First-principles data

Q: What does r2SCAN on HSE06 geometries give for the Zn_Al defect in w-AlN (charge +1, spin 1, about Cs symmetry, nucleus: N with 3 Al at 1.86 to 1.91 Å and 1 Zn at 1.92 Å, 3.27 Å from the atom with the most spin, mean of 2 alike) (remark: in a test radical the isotropic part was over 25% off the all-electron value)?
A: The isotropic ¹⁴N hyperfine coupling a is 4.26 MHz and the axial ¹⁴N hyperfine coupling b (A∥ = a + 2b) is 3.43 MHz.

Task: estimate the harmonic transition-state theory on r2SCAN+rVV10//rev-vdW-DF2 result for the reaction Ru(dmbd)(CO)3* → Ru(dmbd)(CO)2* + CO* on Ru(10-15) precovered with 1.2 dmbd per nm² (1.69 nm² cell, dmbd: 2,3-dimethylbutadiene) (remark: the same calculation in rev-vdW-DF2 missed its lab check on clean surfaces' barriers; only an estimate, as no saddle converged; may be too fast, as any rise to the separated fragments isn't counted).
Answer: log10 of the reaction probability per collision from the gas (300 °C, if the layer doesn't block it) 0.0

Q: What does r²SCAN give for bulk BP (F-43m) in which S substitutes for 6.25% of the P (N_S = 2.7×10²¹ cm⁻³) (regularly spaced neutral dopants, constrained to the pristine r2SCAN cell) (remark: not checked against measurements)?
A: The mean linear lattice strain if the cell were freed is -0.047 %, the linear lattice strain per dopant density is -0.18 Å³ and the calculated change in the band gap from the dopants' lattice strain alone is -0.002 eV.

Task: estimate the PBEsol ΔSCF on r2SCAN+rVV10 geometries result for a surface Zr atom (bonded to 6 O, and to N of the adsorbate; 1.1 Å below the adsorbate-free surface's top heavy atom) beside intact adsorbed NH3 on bare monoclinic ZrO2(-111) (coverage 0.75 per nm²) (remark: its lab check passed, but had no case like this; its calibration, in a metal, may not carry over; less sure for a transition metal in a compound).
Answer: core-level Zr 3d5/2 binding energy (from the vacuum level of the adsorbate-free surface, calibrated to one measured line) 186.59 eV

Q: What does r2SCAN on r2SCAN+rVV10 geometries give for a C atom (in C2H7OSn; bonded to 3 H and Sn; one of 2 alike) of the adsorbed product of the step O-SnMe3* + H2O → O-SnMe2(OH)* + CH4 (earlier: SnMe4 binds at O-H and loses Me as CH4) on amorphous InGaZnO4 bearing 6.9 OH groups per square nanometer (at a coverage of 0.86/nm²) (remark: one small patch, and a learned potential made the glass; the surface is metastable, as it has a lower form; the product may have lower forms)?
A: The Bader charge of C (ground state) is -0.47 e, the Bader charge of C (with the core hole, counting its charge) is -1.23 e and the adsorbate's gain of Bader electrons with the core hole (which overstates the charge transfer) is 0.14.

Task: estimate the r2SCAN+rVV10 result for Si/RuAl(110) (single adatom, bare surface) (remark: not checked against measurements; the program warned about an electronic state; the slab's magnetism may be an artefact).
Answer: adsorption energy from the free atom (negative if bound) -5.943 eV

Task: estimate the HSE result for the Ge_Si–Mg_Si pair in beta-Si3N4 [P63/m] (charge -1, spin 1/2, about Cs symmetry, nucleus: Si with 4 N at 1.72 to 1.73 Å, 1.73 Å from the atom with the most spin).
Answer: net spin on the atom (in its Voronoi cell) 0.005 electrons, net s spin on the atom (in its PAW sphere) -0.003 electrons, net p spin on the atom (in its PAW sphere) -0.007 electrons and net d spin on the atom (in its PAW sphere) 0.008 electrons

Q: What does HSE give for the Al_Hf–Sn_Hf pair in monoclinic HfO2 [P21/c] (charge 0, spin 1/2, about C1 symmetry, nucleus: O with 3 Hf at 2.03 to 2.16 Å, 2.92 Å from the atom with the most spin) (remark: a lower, rearranged state exists)?
A: The principal ¹⁷O hyperfine value (smallest in size) is -0.10 MHz, the principal ¹⁷O hyperfine value (middle in size) is 0.16 MHz, the principal ¹⁷O hyperfine value (largest in size) is -13.7 MHz and the core-polarization part of the isotropic ¹⁷O hyperfine coupling is 3.71 MHz.

Task: estimate the r2SCAN ΔSCF result for an O atom (bonded to 2 Si at 1.62 to 1.65 Å with an angle of 141°; 1.9 Å from the defect's centre; 3.3 Å into the amorphous SiO2 from the electrode's outer plane) at an O vacancy (1.7 Å into the amorphous SiO2 from the electrode's outer plane) in a stack of W(110)/a-SiO2/W(110) stack with 1.8 extra O atoms per nm² (remark: atoms' shifts narrowly missed their lab check; one small model of the interface; the stack has a lower, rebuilt form; the shift's zero is unsure by a few tenths of an eV).
Answer: core-level O 1s binding-energy shift (relative to the mean line 3 to 5.5 Å from the metal in the amorphous SiO2 without the defect) -0.68 eV

Task: estimate the r²SCAN result for C on Si's site near the interface of nitrided SiO2 on the polar faces of 4H-SiC (C-face 4H-SiC(000-1) with nitrided SiO2, site bonded to 4 O in the amorphous SiO2, 1.9 Å from interface 2) (remark: one site in one model; includes a wider rearrangement of the stack; its rebonding leaves an atom further out short of a bond; involves a charge that breaks a bond of the interface's own; not converged with the cell's size; the same calculation in HSE06 missed its lab check).
Answer: transition level above valence band of 4H-SiC (0/-1) 1.30 eV and transition level above valence band of 4H-SiC (-1/-2) 1.83 eV

Q: What does rev-vdW-DF2 give for the Ir_Co defect at a site 4.0 Å under the (0001) surface of ferromagnetically ordered Co (remark: this method missed its lab check on pure metals)?
A: The substitution energy (Ir taken from solid Ir, Co returned to ferromagnetic solid Co) is 0.20 eV.

Q: What does harmonic transition-state theory on r2SCAN+rVV10//rev-vdW-DF2 give for Al(N(CH3)2)2* + ZrI4* → Al(N(CH3)2)2I* + ZrI3* at the Al-terminated D0_23-type ZrAl3(110) surface (remark: the same calculation in rev-vdW-DF2 missed its lab check on barriers)?
A: The log10 of the forward rate constant in s⁻¹ (200 °C, per site at unit coverages) is 6.3, the log10 of the forward rate constant in s⁻¹ (300 °C, per site at unit coverages) is 7.4, the log10 of the forward rate constant in s⁻¹ (400 °C, per site at unit coverages) is 8.1 and the log10 of the backward rate constant in s⁻¹ (300 °C, per site at unit coverages) is 9.1.

Task: estimate the PBEsol on rescaled r2SCAN geometries result for TaN [Fm-3m] (remark: not checked against measurements).
Answer: bulk ballistic conductance per area at 300 K (along [110]) 1.67 ×10¹⁵ S/m²

Task: estimate the rev-vdW-DF2 result for solid Ti(C4H10Se)2Cl4 (C4H10Se has SMILES CC[Se]CC) (molecular solid crystallizing in P21/c, primitive cell containing 4 formula units).
Answer: lowest optical phonon wavenumber at Γ 13 cm-1

Task: estimate the r2SCAN+rVV10 result for SiHMe3 adsorbed on bare bixbyite Y2O3(111) (coverage 0.52 per nm², reacted: split into SiC3H9 (on O) and H (on Y), 1 Si-H bond opened) (remark: not checked against measurements; other products may be lower).
Answer: reactive adsorption energy from the gas (negative if exothermic) -2.10 eV

Q: What does HSE give for the Pt_Si–S_Si pair in c-Si (charge 0, spin 1, about C3v symmetry, nucleus: Si with 4 Si at 2.36 Å, 7.7 Å from the atom with the most spin, mean of 6 alike) (remark: the ground state is unsure; sensitive to the k-mesh)?
A: The net spin on the atom (in its Voronoi cell) is 0.013 electrons, the net s spin on the atom (in its PAW sphere) is 0.001 electrons and the net p spin on the atom (in its PAW sphere) is 0.005 electrons.